Relaxed structures from a DFT study of these cases:
- bis(ethylcyclopentadienyl)ruthenium adsorbed on a full inhibitor layer of 1,2-ethanedithiol (bound by ethanedithiol → C2H5S2* + ½ H2; 3.4 per nm²) on bare TiN(100)
- the reaction [C2H4S2]H* + Ru(EtCp)2 → [C2H4S2]Ru(EtCp)* + EtCpH (Ru(EtCp)2 = bis(ethylcyclopentadienyl)ruthenium) at a full inhibitor layer of 1,2-ethanedithiol (bound by ethanedithiol → C2H5S2* + ½ H2; 3.4 per nm²) on bare TiN(100)
- bis(ethylcyclopentadienyl)ruthenium adsorbed on a full inhibitor layer of 1,2-ethanedithiol (bound by ethanedithiol → C2H5S2* + ½ H2; 3.4 per nm²), less one molecule per cell, on bare TiN(100)
- the reaction [C2H5S2]* + Ru(EtCp)2 → EtCp* + [C2H5S2]Ru(EtCp)* (Ru(EtCp)2 = bis(ethylcyclopentadienyl)ruthenium) at a full inhibitor layer of 1,2-ethanedithiol (bound by ethanedithiol → C2H5S2* + ½ H2; 3.4 per nm²), less one molecule per cell, on bare TiN(100)

They can include metastable forms and reference structures, such as a clean host or a free molecule. Learned potentials proposed many of the starting structures, and made any amorphous part.

A slab (C26H48N80RuS12Ti80), relaxed in r2SCAN+rVV10 with the first 80 atoms held:
247
Lattice="13.3585 0 0 0 13.3585 0 0 0 30" pbc="T T F"
N 0 0 6
N 6.679 0 6
Ti 4.676 0.668 6
Ti 11.355 0.668 6
N 2.672 1.336 6
N 9.351 1.336 6
Ti 0.668 2.004 6
Ti 7.347 2.004 6
N 5.343 2.672 6
N 12.023 2.672 6
Ti 3.34 3.34 6
Ti 10.019 3.34 6
N 1.336 4.008 6
N 8.015 4.008 6
Ti 6.011 4.676 6
Ti 12.691 4.676 6
N 4.008 5.343 6
N 10.687 5.343 6
Ti 2.004 6.011 6
Ti 8.683 6.011 6
N 0 6.679 6
N 6.679 6.679 6
Ti 4.676 7.347 6
Ti 11.355 7.347 6
N 2.672 8.015 6
N 9.351 8.015 6
Ti 0.668 8.683 6
Ti 7.347 8.683 6
N 5.343 9.351 6
N 12.023 9.351 6
Ti 3.34 10.019 6
Ti 10.019 10.019 6
N 1.336 10.687 6
N 8.015 10.687 6
Ti 6.011 11.355 6
Ti 12.691 11.355 6
N 4.008 12.023 6
N 10.687 12.023 6
Ti 2.004 12.691 6
Ti 8.683 12.691 6
Ti 0 0 8.112
Ti 6.679 0 8.112
N 4.676 0.668 8.112
N 11.355 0.668 8.112
Ti 2.672 1.336 8.112
Ti 9.351 1.336 8.112
N 0.668 2.004 8.112
N 7.347 2.004 8.112
Ti 5.343 2.672 8.112
Ti 12.023 2.672 8.112
N 3.34 3.34 8.112
N 10.019 3.34 8.112
Ti 1.336 4.008 8.112
Ti 8.015 4.008 8.112
N 6.011 4.676 8.112
N 12.691 4.676 8.112
Ti 4.008 5.343 8.112
Ti 10.687 5.343 8.112
N 2.004 6.011 8.112
N 8.683 6.011 8.112
Ti 0 6.679 8.112
Ti 6.679 6.679 8.112
N 4.676 7.347 8.112
N 11.355 7.347 8.112
Ti 2.672 8.015 8.112
Ti 9.351 8.015 8.112
N 0.668 8.683 8.112
N 7.347 8.683 8.112
Ti 5.343 9.351 8.112
Ti 12.023 9.351 8.112
N 3.34 10.019 8.112
N 10.019 10.019 8.112
Ti 1.336 10.687 8.112
Ti 8.015 10.687 8.112
N 6.011 11.355 8.112
N 12.691 11.355 8.112
Ti 4.008 12.023 8.112
Ti 10.687 12.023 8.112
N 2.004 12.691 8.112
N 8.683 12.691 8.112
N 13.357 0.001 10.225
Ti 4.678 0.642 10.232
Ti 11.341 0.675 10.216
N 2.67 1.333 10.233
Ti 7.367 1.989 10.238
N 5.35 2.668 10.236
Ti 3.328 3.334 10.21
N 8.011 4.005 10.249
Ti 6.017 4.701 10.248
Ti 12.688 4.658 10.242
Ti 2.003 6.004 10.222
Ti 8.671 6.001 10.24
N 13.354 6.679 10.247
Ti 4.672 7.321 10.224
Ti 11.35 7.363 10.23
N 2.67 8.011 10.231
N 9.351 8.019 10.241
Ti 0.663 8.7 10.233
Ti 7.353 8.673 10.224
N 5.347 9.35 10.24
Ti 3.336 10.014 10.212
N 8.016 10.686 10.249
Ti 12.685 11.327 10.23
N 10.689 12.025 10.245
Ti 2.015 12.688 10.201
Ti 8.678 12.684 10.244
N 6.684 0.002 10.268
N 9.355 1.342 10.271
Ti 0.662 2.03 10.251
N 12.018 2.673 10.264
Ti 10.023 3.357 10.25
N 1.333 4.009 10.264
N 4.001 5.333 10.257
N 10.688 5.351 10.279
N 6.678 6.682 10.255
N 12.019 9.349 10.257
Ti 10.027 10.035 10.263
N 1.337 10.687 10.251
Ti 6.026 11.381 10.262
N 4.01 12.013 10.26
Ti 0.004 0.014 12.204
N 11.375 0.641 12.249
Ti 5.357 2.654 12.214
N 3.374 3.279 12.246
Ti 13.347 6.69 12.244
Ti 9.346 8.015 12.241
Ti 5.358 9.337 12.226
N 1.981 12.723 12.231
N 4.671 0.655 12.328
Ti 2.67 1.343 12.299
Ti 9.373 1.347 12.316
N 7.353 2.02 12.325
N 9.998 3.375 12.319
Ti 7.995 4.044 12.341
Ti 3.968 5.313 12.336
Ti 10.702 5.358 12.349
N 1.978 6.044 12.263
N 8.684 6.026 12.334
N 4.651 7.334 12.313
N 11.351 7.35 12.323
Ti 2.679 8.025 12.3
N 0.685 8.685 12.331
N 7.351 8.695 12.308
N 3.369 9.975 12.263
Ti 1.34 10.678 12.338
Ti 8.014 10.708 12.336
N 12.711 11.367 12.335
Ti 3.969 11.99 12.332
Ti 10.706 12.024 12.33
N 8.701 12.695 12.326
Ti 6.666 0.002 12.435
N 0.664 2.001 12.419
Ti 12.019 2.669 12.41
Ti 1.339 3.995 12.367
N 5.984 4.671 12.37
N 12.698 4.682 12.388
Ti 6.648 6.686 12.404
Ti 12.031 9.343 12.408
N 10.025 10.02 12.395
N 5.992 11.347 12.401
H 9.869 8.018 14.433
H 13.07 13.33 14.428
S 2.49 4.812 14.535
S 2.306 11.568 14.544
S 11.048 2.367 14.69
H 5.485 4.532 14.676
S 6.96 0.61 14.833
S 6.715 7.326 14.8
H 5.662 11.28 14.849
H 4.679 2.745 14.914
S 2.702 7.999 14.943
S 12.514 9.238 14.897
H 4.45 9.607 14.875
S 10.927 12.277 14.946
S 3.051 1.091 14.954
S 7.839 4.147 14.981
S 7.987 10.678 14.99
H 11.653 11.059 14.977
H 7.584 2.812 15.149
H 1.466 8.558 15.11
H 7.62 9.363 15.108
S 10.745 5.993 15.338
C 12.401 13.282 15.297
C 10.174 7.711 15.444
H 13.024 4.079 15.51
C 6.166 4.675 15.513
H 1.865 1.26 15.572
C 3.881 2.55 15.629
C 3.686 9.373 15.615
C 6.408 11.334 15.642
H 0.171 6.719 15.668
C 12.056 1.315 15.785
C 3.036 3.768 15.917
H 12.997 1.84 15.988
C 6.054 6.11 15.977
H 9.249 7.73 16.026
C 11.131 8.754 15.981
C 2.868 10.593 15.966
H 4.986 6.311 16.125
H 12.976 12.74 16.053
C 6.532 12.758 16.128
H 10.557 9.659 16.217
H 5.892 4 16.325
C 13.267 4.618 16.414
H 4.377 2.215 16.546
H 2.148 3.47 16.481
C 0.193 6.029 16.495
H 4.2 8.975 16.495
H 6.122 10.669 16.461
H 3.606 4.433 16.576
H 2.001 10.312 16.572
H 3.485 11.272 16.566
H 5.566 13.044 16.559
H 11.509 1.235 16.73
H 9.48 2.942 16.808
H 8.687 5.798 16.945
H 6.56 6.262 16.931
H 11.579 8.387 16.907
H 7.291 12.831 16.911
Ru 11.695 5.514 17.62
H 0.594 8.475 17.583
C 13.336 4.09 17.726
C 0.42 6.385 17.838
H 2.907 7.458 17.79
C 9.419 3.073 17.89
H 7.744 1.702 18.043
H 13.178 3.061 18.012
H 7.275 3.398 17.955
C 8.964 5.708 17.993
H 10.147 2.383 18.33
C 9.805 4.47 18.256
C 0.832 7.727 18.345
H 9.866 7.805 18.279
C 8.013 2.709 18.37
C 9.982 6.74 18.428
C 0.254 5.185 18.611
H 8.046 5.736 18.609
C 2.329 7.757 18.666
H 2.645 8.758 18.968
H 0.258 7.987 19.24
C 10.669 4.768 19.343
H 7.935 2.755 19.459
C 10.782 6.192 19.452
H 2.568 7.067 19.478
H 0.348 5.117 19.686
H 11.184 4.041 19.957
H 11.397 6.733 20.158

A slab (C19H38N80RuS12Ti80), relaxed in r2SCAN+rVV10 with the first 80 atoms held:
230
Lattice="13.3585 0 0 0 13.3585 0 0 0 30" pbc="T T F"
N 0 0 6
N 6.679 0 6
Ti 4.676 0.668 6
Ti 11.355 0.668 6
N 2.672 1.336 6
N 9.351 1.336 6
Ti 0.668 2.004 6
Ti 7.347 2.004 6
N 5.343 2.672 6
N 12.023 2.672 6
Ti 3.34 3.34 6
Ti 10.019 3.34 6
N 1.336 4.008 6
N 8.015 4.008 6
Ti 6.011 4.676 6
Ti 12.691 4.676 6
N 4.008 5.343 6
N 10.687 5.343 6
Ti 2.004 6.011 6
Ti 8.683 6.011 6
N 0 6.679 6
N 6.679 6.679 6
Ti 4.676 7.347 6
Ti 11.355 7.347 6
N 2.672 8.015 6
N 9.351 8.015 6
Ti 0.668 8.683 6
Ti 7.347 8.683 6
N 5.343 9.351 6
N 12.023 9.351 6
Ti 3.34 10.019 6
Ti 10.019 10.019 6
N 1.336 10.687 6
N 8.015 10.687 6
Ti 6.011 11.355 6
Ti 12.691 11.355 6
N 4.008 12.023 6
N 10.687 12.023 6
Ti 2.004 12.691 6
Ti 8.683 12.691 6
Ti 0 0 8.112
Ti 6.679 0 8.112
N 4.676 0.668 8.112
N 11.355 0.668 8.112
Ti 2.672 1.336 8.112
Ti 9.351 1.336 8.112
N 0.668 2.004 8.112
N 7.347 2.004 8.112
Ti 5.343 2.672 8.112
Ti 12.023 2.672 8.112
N 3.34 3.34 8.112
N 10.019 3.34 8.112
Ti 1.336 4.008 8.112
Ti 8.015 4.008 8.112
N 6.011 4.676 8.112
N 12.691 4.676 8.112
Ti 4.008 5.343 8.112
Ti 10.687 5.343 8.112
N 2.004 6.011 8.112
N 8.683 6.011 8.112
Ti 0 6.679 8.112
Ti 6.679 6.679 8.112
N 4.676 7.347 8.112
N 11.355 7.347 8.112
Ti 2.672 8.015 8.112
Ti 9.351 8.015 8.112
N 0.668 8.683 8.112
N 7.347 8.683 8.112
Ti 5.343 9.351 8.112
Ti 12.023 9.351 8.112
N 3.34 10.019 8.112
N 10.019 10.019 8.112
Ti 1.336 10.687 8.112
Ti 8.015 10.687 8.112
N 6.011 11.355 8.112
N 12.691 11.355 8.112
Ti 4.008 12.023 8.112
Ti 10.687 12.023 8.112
N 2.004 12.691 8.112
N 8.683 12.691 8.112
N 0 0 10.23
Ti 4.679 0.67 10.221
Ti 11.334 0.661 10.22
N 2.669 1.335 10.239
Ti 0.666 2.023 10.237
Ti 7.366 1.982 10.249
N 5.344 2.678 10.241
Ti 3.305 3.332 10.245
Ti 10.016 3.366 10.235
Ti 6.032 4.697 10.237
N 3.999 5.338 10.244
Ti 8.677 6.001 10.23
Ti 4.675 7.342 10.209
Ti 11.372 7.317 10.229
N 2.676 8.006 10.243
N 9.358 8.016 10.237
Ti 0.689 8.674 10.226
Ti 7.345 8.667 10.223
N 12.021 9.344 10.231
N 5.342 9.36 10.238
Ti 3.31 10.011 10.242
Ti 10.002 10.047 10.243
N 8.016 10.686 10.244
Ti 12.717 11.335 10.217
Ti 6.049 11.38 10.244
N 4.018 12.016 10.241
N 10.692 12.02 10.24
Ti 2.012 12.692 10.213
Ti 8.678 12.694 10.24
N 6.682 0.007 10.262
N 9.356 1.342 10.278
N 12.015 2.668 10.271
N 1.327 4.011 10.263
N 8.011 4.002 10.254
Ti 12.695 4.667 10.25
N 10.689 5.345 10.255
Ti 1.975 6.016 10.257
N 6.679 6.682 10.251
N 13.357 6.677 10.258
N 1.341 10.683 10.252
Ti 5.341 2.659 12.228
Ti 3.999 5.342 12.229
Ti 9.347 8.014 12.226
Ti 5.352 9.342 12.225
Ti 12.028 9.354 12.218
Ti 4.011 12.024 12.226
Ti 0.011 13.339 12.21
N 11.389 0.616 12.253
N 4.664 0.668 12.315
Ti 2.662 1.332 12.311
N 0.643 1.974 12.341
N 7.349 2.014 12.345
N 9.989 3.384 12.262
Ti 7.985 4.034 12.343
N 12.676 4.668 12.348
N 8.681 6.026 12.321
N 4.675 7.343 12.273
N 11.347 7.362 12.305
Ti 2.691 8.024 12.333
N 0.671 8.68 12.3
N 7.353 8.696 12.31
Ti 8.021 10.702 12.332
N 12.699 11.348 12.313
Ti 10.703 12.018 12.316
N 2.014 12.686 12.304
N 8.705 12.696 12.339
Ti 6.676 0.009 12.441
Ti 9.378 1.333 12.371
Ti 11.987 2.639 12.382
N 3.34 3.339 12.375
Ti 1.31 4.008 12.402
N 5.991 4.68 12.359
Ti 10.707 5.351 12.406
N 2.009 6.011 12.382
Ti 0.004 6.696 12.379
Ti 6.665 6.694 12.413
N 3.358 10.026 12.379
N 10.033 10.005 12.384
Ti 1.354 10.677 12.434
N 6.005 11.356 12.367
S 10.615 2.286 14.539
H 9.718 7.641 14.545
H 11.714 8.887 14.468
H 12.83 0.272 14.605
H 3.935 3.038 14.633
H 5.43 4.58 14.71
H 5.653 10.988 14.717
S 6.748 7.293 14.815
H 3.823 10.115 14.813
S 0.877 10.771 14.847
S 6.79 0.475 14.864
H 1.309 1.777 14.938
S 0.829 3.876 14.935
S 10.725 5.474 14.925
S 13.232 7.058 14.947
S 3.03 7.88 14.923
S 2.544 1.134 14.959
S 7.76 4.011 15.048
S 7.998 10.645 14.984
S 10.946 12.128 14.963
H 7.74 9.303 15.09
H 11.865 11.131 15.079
H 7.428 2.694 15.166
C 10.473 7.257 15.245
H 1.636 7.801 15.18
C 11.76 8.09 15.221
C 12.136 0.065 15.429
C 3.353 2.687 15.481
C 6.12 4.646 15.554
C 3.338 9.544 15.603
C 6.333 11.128 15.556
C 11.426 1.326 15.851
C 2.364 3.757 15.932
H 2.863 4.732 15.927
C 6.192 6.072 16.052
C 2.116 10.288 16.095
C 6.258 12.553 16.052
H 9.994 7.336 16.223
H 11.912 8.61 16.167
H 12.731 13.005 16.242
H 12.163 2.014 16.275
H 4.036 2.438 16.294
Ru 12.692 5.21 16.297
H 5.218 12.749 16.335
H 5.771 3.989 16.354
H 5.192 6.368 16.384
H 4.046 9.412 16.425
H 6.072 10.428 16.352
H 10.678 1.099 16.616
H 2.465 11.208 16.577
H 6.873 6.14 16.904
H 1.593 9.7 16.854
H 6.877 12.678 16.943
H 2.046 3.551 16.953
H 10.851 3.518 17.788
C 11.652 4.225 17.94
H 0.649 7.946 17.934
H 0.111 2.943 17.953
C 13.037 3.931 18.026
C 11.509 5.65 18.068
H 10.575 6.193 18.062
C 0.403 5.159 18.21
C 12.806 6.225 18.231
H 12.301 8.29 18.182
H 1.466 5.269 18.362
C 13.126 7.655 18.514
C 0.022 7.892 20.004
H 0.259 8.939 20.197
H 0.855 7.282 20.359
H 12.501 7.626 20.593

A slab (C24H43N80RuS10Ti80), relaxed in r2SCAN+rVV10 with the first 80 atoms held:
238
Lattice="13.3585 0 0 0 13.3585 0 0 0 30" pbc="T T F"
N 0 0 6
N 6.679 0 6
Ti 4.676 0.668 6
Ti 11.355 0.668 6
N 2.672 1.336 6
N 9.351 1.336 6
Ti 0.668 2.004 6
Ti 7.347 2.004 6
N 5.343 2.672 6
N 12.023 2.672 6
Ti 3.34 3.34 6
Ti 10.019 3.34 6
N 1.336 4.008 6
N 8.015 4.008 6
Ti 6.011 4.676 6
Ti 12.691 4.676 6
N 4.008 5.343 6
N 10.687 5.343 6
Ti 2.004 6.011 6
Ti 8.683 6.011 6
N 0 6.679 6
N 6.679 6.679 6
Ti 4.676 7.347 6
Ti 11.355 7.347 6
N 2.672 8.015 6
N 9.351 8.015 6
Ti 0.668 8.683 6
Ti 7.347 8.683 6
N 5.343 9.351 6
N 12.023 9.351 6
Ti 3.34 10.019 6
Ti 10.019 10.019 6
N 1.336 10.687 6
N 8.015 10.687 6
Ti 6.011 11.355 6
Ti 12.691 11.355 6
N 4.008 12.023 6
N 10.687 12.023 6
Ti 2.004 12.691 6
Ti 8.683 12.691 6
Ti 0 0 8.112
Ti 6.679 0 8.112
N 4.676 0.668 8.112
N 11.355 0.668 8.112
Ti 2.672 1.336 8.112
Ti 9.351 1.336 8.112
N 0.668 2.004 8.112
N 7.347 2.004 8.112
Ti 5.343 2.672 8.112
Ti 12.023 2.672 8.112
N 3.34 3.34 8.112
N 10.019 3.34 8.112
Ti 1.336 4.008 8.112
Ti 8.015 4.008 8.112
N 6.011 4.676 8.112
N 12.691 4.676 8.112
Ti 4.008 5.343 8.112
Ti 10.687 5.343 8.112
N 2.004 6.011 8.112
N 8.683 6.011 8.112
Ti 0 6.679 8.112
Ti 6.679 6.679 8.112
N 4.676 7.347 8.112
N 11.355 7.347 8.112
Ti 2.672 8.015 8.112
Ti 9.351 8.015 8.112
N 0.668 8.683 8.112
N 7.347 8.683 8.112
Ti 5.343 9.351 8.112
Ti 12.023 9.351 8.112
N 3.34 10.019 8.112
N 10.019 10.019 8.112
Ti 1.336 10.687 8.112
Ti 8.015 10.687 8.112
N 6.011 11.355 8.112
N 12.691 11.355 8.112
Ti 4.008 12.023 8.112
Ti 10.687 12.023 8.112
N 2.004 12.691 8.112
N 8.683 12.691 8.112
N 0.001 0.003 10.248
Ti 4.675 0.651 10.241
Ti 11.352 0.667 10.211
N 2.673 1.34 10.246
N 9.349 1.334 10.245
Ti 0.678 2.026 10.236
Ti 7.343 1.981 10.246
N 5.336 2.673 10.246
N 12.019 2.675 10.246
Ti 3.306 3.337 10.241
Ti 10.008 3.357 10.244
N 8.012 3.995 10.249
Ti 6.036 4.69 10.232
N 4.005 5.341 10.237
N 10.687 5.34 10.247
Ti 1.977 6.014 10.223
Ti 8.669 5.995 10.233
N 6.682 6.679 10.248
Ti 4.688 7.34 10.211
Ti 11.363 7.336 10.219
N 2.678 8.012 10.226
N 9.355 8.011 10.234
Ti 0.676 8.694 10.225
Ti 7.348 8.672 10.22
N 5.347 9.357 10.235
Ti 3.331 10.024 10.214
Ti 10.024 10.023 10.241
N 8.015 10.679 10.244
Ti 12.71 11.333 10.236
N 10.689 12.019 10.245
Ti 2.01 12.708 10.232
Ti 8.658 12.68 10.227
N 6.673 -0.001 10.265
N 1.331 4.017 10.261
Ti 12.704 4.674 10.257
N 13.353 6.687 10.272
N 12.025 9.346 10.259
N 1.344 10.694 10.26
Ti 6.023 11.38 10.256
N 4.006 12.021 10.262
Ti 9.361 1.323 12.247
Ti 5.338 2.664 12.237
Ti 4.012 5.344 12.219
Ti 9.354 8.01 12.215
Ti 5.359 9.343 12.217
Ti 10.699 12.007 12.241
N 11.35 0.648 12.289
N 4.663 0.666 12.336
Ti 2.653 1.383 12.324
N 0.658 2.008 12.346
Ti 12.022 2.652 12.267
Ti 7.985 4.007 12.317
Ti 10.692 5.33 12.318
N 2.014 6.036 12.291
N 8.683 6.007 12.316
Ti 13.329 6.726 12.348
N 4.685 7.343 12.313
N 11.304 7.332 12.264
Ti 2.69 8.013 12.288
N 0.724 8.707 12.282
N 7.355 8.684 12.323
N 3.376 9.978 12.266
Ti 8.009 10.691 12.32
Ti 3.974 12.002 12.326
N 1.984 12.731 12.29
N 8.707 12.681 12.325
Ti 13.344 13.353 12.251
N 7.341 1.993 12.356
N 10.014 3.325 12.358
N 3.345 3.37 12.366
Ti 1.32 4.046 12.445
N 5.991 4.677 12.356
N 12.675 4.689 12.374
Ti 6.685 6.687 12.401
Ti 12.049 9.35 12.358
N 10.033 10.005 12.389
Ti 1.361 10.695 12.358
N 5.995 11.34 12.385
N 12.699 11.357 12.394
Ti 6.669 13.354 12.444
S 12.756 8.291 14.594
S 2.402 11.454 14.646
H 12.647 2.717 14.751
H 5.321 11.559 14.825
S 6.808 0.096 14.915
S 3.289 1.527 14.912
C 12.101 1.787 14.919
H 9.942 2.393 14.908
S 1.003 4.455 14.853
S 6.865 7.003 14.876
S 2.891 7.672 14.872
H 4.553 9.369 14.937
C 10.682 1.617 15.031
H 6.741 2.514 14.996
S 7.667 3.507 15.014
H 5.235 5.233 15.035
S 10.448 5.267 14.983
H 9.237 5.897 14.989
S 8.27 10.546 14.983
H 10.389 8.112 15.051
H 8.131 9.205 15.121
H 12.192 10.947 15.086
C 12.715 0.527 15.24
H 3.026 0.229 15.255
H 0.418 0.312 15.263
H 1.619 7.964 15.268
C 10.428 0.264 15.417
H 3.31 4.221 15.578
C 11.304 7.884 15.607
C 3.748 9.098 15.625
C 5.954 12.001 15.595
C 11.681 12.946 15.571
H 9.445 13.199 15.569
C 5.968 5.662 15.723
C 2.336 3.892 15.954
C 2.871 10.288 15.971
C 11.867 11.516 15.965
C 11.282 6.445 16.097
C 2.341 2.392 16.214
H 12.291 6.045 16.222
C 6.91 10.965 16.151
H 1.324 2.005 16.283
C 6.873 4.573 16.267
H 10.894 11.11 16.255
H 1.952 9.943 16.45
H 6.4 10.027 16.384
H 5.301 12.339 16.406
H 11.316 8.558 16.469
H 4.224 8.716 16.532
H 5.414 6.1 16.559
H 3.411 10.887 16.712
H 7.688 5.01 16.847
H 0.487 11.744 16.813
H 6.323 3.888 16.918
H 2.179 4.407 16.906
Ru 11.581 1.314 16.957
H 10.753 6.366 17.05
H 2.871 2.171 17.145
H 7.398 11.337 17.052
C 12.884 11.3 17.079
H 13.044 10.232 17.245
H 8.791 13.031 17.823
H 8.433 2.173 17.9
H 10.583 3.848 17.887
H 12.544 11.759 18.008
H 13.235 3.412 18.107
C 11.05 2.949 18.263
C 12.454 2.715 18.374
H 7.295 0.132 18.645
C 8.384 0.176 18.701
C 8.863 1.621 18.742
C 10.352 1.771 18.687
C 12.635 1.388 18.874
C 11.345 0.81 19.072
H 0.223 0.905 19.065
H 11.149 13.175 19.444
H 8.698 12.983 19.589
H 8.491 2.104 19.656

A slab (C24H43N80RuS10Ti80), relaxed in r2SCAN+rVV10 with the first 80 atoms held:
238
Lattice="13.3585 0 0 0 13.3585 0 0 0 30" pbc="T T F"
N 0 0 6
N 6.679 0 6
Ti 4.676 0.668 6
Ti 11.355 0.668 6
N 2.672 1.336 6
N 9.351 1.336 6
Ti 0.668 2.004 6
Ti 7.347 2.004 6
N 5.343 2.672 6
N 12.023 2.672 6
Ti 3.34 3.34 6
Ti 10.019 3.34 6
N 1.336 4.008 6
N 8.015 4.008 6
Ti 6.011 4.676 6
Ti 12.691 4.676 6
N 4.008 5.343 6
N 10.687 5.343 6
Ti 2.004 6.011 6
Ti 8.683 6.011 6
N 0 6.679 6
N 6.679 6.679 6
Ti 4.676 7.347 6
Ti 11.355 7.347 6
N 2.672 8.015 6
N 9.351 8.015 6
Ti 0.668 8.683 6
Ti 7.347 8.683 6
N 5.343 9.351 6
N 12.023 9.351 6
Ti 3.34 10.019 6
Ti 10.019 10.019 6
N 1.336 10.687 6
N 8.015 10.687 6
Ti 6.011 11.355 6
Ti 12.691 11.355 6
N 4.008 12.023 6
N 10.687 12.023 6
Ti 2.004 12.691 6
Ti 8.683 12.691 6
Ti 0 0 8.112
Ti 6.679 0 8.112
N 4.676 0.668 8.112
N 11.355 0.668 8.112
Ti 2.672 1.336 8.112
Ti 9.351 1.336 8.112
N 0.668 2.004 8.112
N 7.347 2.004 8.112
Ti 5.343 2.672 8.112
Ti 12.023 2.672 8.112
N 3.34 3.34 8.112
N 10.019 3.34 8.112
Ti 1.336 4.008 8.112
Ti 8.015 4.008 8.112
N 6.011 4.676 8.112
N 12.691 4.676 8.112
Ti 4.008 5.343 8.112
Ti 10.687 5.343 8.112
N 2.004 6.011 8.112
N 8.683 6.011 8.112
Ti 0 6.679 8.112
Ti 6.679 6.679 8.112
N 4.676 7.347 8.112
N 11.355 7.347 8.112
Ti 2.672 8.015 8.112
Ti 9.351 8.015 8.112
N 0.668 8.683 8.112
N 7.347 8.683 8.112
Ti 5.343 9.351 8.112
Ti 12.023 9.351 8.112
N 3.34 10.019 8.112
N 10.019 10.019 8.112
Ti 1.336 10.687 8.112
Ti 8.015 10.687 8.112
N 6.011 11.355 8.112
N 12.691 11.355 8.112
Ti 4.008 12.023 8.112
Ti 10.687 12.023 8.112
N 2.004 12.691 8.112
N 8.683 12.691 8.112
N 0 0.002 10.248
Ti 4.673 0.65 10.235
Ti 11.349 0.666 10.213
N 2.674 1.34 10.248
N 9.348 1.334 10.247
Ti 0.679 2.023 10.234
Ti 7.346 1.986 10.247
N 5.339 2.674 10.244
N 12.018 2.672 10.247
Ti 3.311 3.338 10.232
Ti 10.006 3.355 10.243
N 8.013 3.998 10.25
Ti 6.039 4.694 10.235
N 4.006 5.342 10.232
N 10.688 5.34 10.247
Ti 1.98 6.011 10.226
Ti 8.673 5.996 10.24
N 6.683 6.682 10.25
Ti 4.685 7.341 10.213
Ti 11.36 7.338 10.216
N 2.676 8.011 10.226
N 9.354 8.012 10.236
Ti 0.676 8.695 10.227
Ti 7.35 8.673 10.222
N 5.347 9.357 10.237
Ti 3.331 10.022 10.213
Ti 10.024 10.023 10.247
N 8.015 10.682 10.247
Ti 12.708 11.333 10.235
N 10.688 12.019 10.247
Ti 2.008 12.704 10.227
Ti 8.659 12.681 10.232
N 6.673 0.001 10.263
N 1.331 4.015 10.257
Ti 12.7 4.67 10.257
N 13.354 6.685 10.266
N 12.025 9.346 10.26
N 1.344 10.693 10.26
Ti 6.022 11.379 10.259
N 4.005 12.019 10.263
Ti 5.348 2.668 12.229
Ti 4.013 5.344 12.214
N 11.31 7.33 12.25
Ti 9.353 8.01 12.223
Ti 5.358 9.343 12.221
Ti 10.699 12.006 12.245
N 11.348 0.649 12.294
N 4.656 0.671 12.319
Ti 9.353 1.325 12.252
Ti 2.675 1.382 12.328
N 0.658 2.001 12.337
Ti 12.018 2.644 12.266
N 3.347 3.357 12.337
Ti 7.993 4.023 12.324
Ti 10.689 5.328 12.321
N 2.01 6.026 12.315
N 8.69 6.01 12.338
Ti 13.333 6.723 12.325
N 4.678 7.344 12.309
Ti 2.684 8.014 12.289
N 0.718 8.703 12.298
N 7.355 8.692 12.319
N 3.377 9.974 12.259
Ti 8.005 10.705 12.326
Ti 3.969 11.999 12.332
N 1.983 12.735 12.272
N 8.699 12.687 12.343
Ti 13.347 13.355 12.253
Ti 6.655 0.001 12.423
N 7.34 2.005 12.362
N 10.016 3.326 12.359
Ti 1.308 4.037 12.423
N 5.99 4.68 12.37
N 12.685 4.679 12.371
Ti 6.683 6.69 12.401
Ti 12.061 9.348 12.362
N 10.033 10.009 12.384
Ti 1.359 10.69 12.366
N 5.99 11.344 12.396
N 12.699 11.355 12.393
H 3.616 4.446 14.523
H 10.225 8.053 14.55
S 12.619 8.26 14.649
S 2.383 11.493 14.591
H 12.685 2.671 14.78
S 6.841 7.151 14.845
S 6.633 0.264 14.902
S 1.261 4.195 14.898
S 2.867 7.742 14.884
H 4.16 0.784 15.038
C 12.121 1.759 14.951
H 9.973 2.407 14.982
S 7.865 3.709 15.037
S 11.027 5.165 14.999
H 12.382 5.236 14.99
H 4.547 9.414 14.989
S 8.253 10.536 15.001
H 5.362 11.574 14.955
S 2.929 1.361 15.057
C 10.699 1.616 15.084
H 7.015 2.659 15.148
H 7.853 9.239 15.115
H 12.222 10.942 15.056
C 12.724 0.487 15.244
H 5.343 5.309 15.212
H 0.427 0.277 15.287
H 1.608 8.012 15.315
C 10.973 7.962 15.349
C 3.002 4.189 15.392
C 10.433 0.261 15.457
C 11.678 12.918 15.575
H 9.449 13.204 15.626
C 3.716 9.165 15.653
C 5.982 12.108 15.677
C 6.106 5.8 15.815
C 2.834 10.363 15.949
C 11.841 11.477 15.933
H 4.572 2.829 16.009
C 3.478 2.868 15.963
C 10.765 6.635 16.044
H 3.157 4.971 16.139
H 10.755 8.769 16.055
H 10.852 11.064 16.144
C 7.062 11.206 16.234
C 7.113 4.785 16.312
H 9.727 6.57 16.382
H 1.908 10.03 16.424
H 5.336 12.411 16.509
H 4.155 8.789 16.581
H 5.606 6.239 16.685
H 6.625 10.33 16.723
H 3.36 10.986 16.68
H 7.949 5.286 16.803
H 11.425 6.522 16.906
H 0.385 11.699 16.943
Ru 11.649 1.268 16.985
H 3.089 2.743 16.975
H 6.666 4.097 17.036
H 7.666 11.746 16.965
C 12.781 11.21 17.102
H 12.954 10.135 17.205
H 8.308 1.163 17.303
H 11.602 3.997 17.897
H 9.043 3.433 18.017
H 12.356 11.592 18.032
H 0.534 2.613 18.206
C 8.156 1.496 18.331
C 11.689 2.993 18.285
H 7.13 1.862 18.418
C 12.902 2.258 18.447
C 10.589 2.157 18.667
C 9.155 2.585 18.7
C 12.563 0.96 18.942
H 8.25 0.63 18.989
C 11.142 0.897 19.076
H 13.259 0.164 19.157
H 10.579 0.04 19.415
H 8.929 2.965 19.706
